- free-standing HfO2 slab (parent phase: tetragonal P42/nmc, orientation: (101), cation layers: 6), 2 Sm on Hf sites and 1 O vacancy per 45 Å² cell, dopants in the innermost layers, clean surfaces, indices of the 3.6 × 3.6 × 5.2 Å bulk cell: r²SCAN+rVV10 (remark: not checked against measurements; the doped film is only metastable) effective coordination number averaged over Sm sites 7.45, mean distance from Sm to its bonded neighbours 2.357 angstrom, average net Bader charge per Sm atom 2.15 e, shortest interatomic distance d(Sm–Sm) 3.53 angstrom, shortest Sm–vacancy distance d(Sm–V_O) 4.05 angstrom, mean per-bond change in bond vector at large distances from the dopants 0.15 angstrom